At the DFT-PBE level, a neutral Pt-site vacancy (V<sub>Pt</sub>) (site 1 of 2) in ordered Ba<sub>0.5</sub>Sr<sub>0.5</sub>PtSb<sub>3</sub> [C2] (30-atom simulation cell) shows a mean outward NN displacement Δr around the defect of 0.004 angstrom and a greatest distance moved by any host atom of 0.186 angstrom.
According to PW91, an InScZnO<sub>4</sub>(11-20) slab [R3m] (5.1-Å-thick slab) has a calculated direct band gap of 1.831 eV.
At the DFT-PBE level, neutral H in an interstitial position (H<sub>i</sub>) in PdAuSn<sub>8</sub> [C2] (30-atom simulation cell) shows a greatest distance moved by any host atom of 0.383 angstrom.
According to DFT-PBEsol, a Cl-for-C substitution (Cl<sub>C</sub>) (next to 3 Hf and 3 Zr) in Hf<sub>2</sub>Zr<sub>2</sub>C<sub>3</sub>N [R-3m] (site fraction 1/12) has a lattice parameter along the a axis of 3.293 angstrom, a c-axis lattice parameter of 32.12 angstrom, a ⟨d⟩ from the doped site to its 6 NNs of 2.491 angstrom and a lattice volume change on a per-atom basis of 2.144 %.
At the DFT-PBEsol level, the (11-20) surface of HfTaN2 [P-6m2] (6.0 Å film) shows an electronic density of states near the Fermi level (within about 0.2 eV) of 0.438 states/eV per atom.
At the DFT-PBEsol level, a CsCl-type MgSc(110) slab (5.0-Å-thick slab) shows a mean nearest-neighbour distance of 3.015 angstrom, a geometric slab thickness excluding atomic radii of 3.221 angstrom and a minimum interatomic distance of 3.013 angstrom.
According to DFT-PBE, AgP<sub>2</sub>SbSe<sub>6</sub> [C2] has a calculated E<sub>gap</sub> of 1.06 eV.
At the DFT-PBEsol level, a CeNi<sub>2</sub>GaAs(100) slab [I4mm] (4.1-Å-thick slab) (remark: doubtful) shows an electronic density of states near the Fermi level (within about 0.2 eV) of 1.569 states/eV per atom.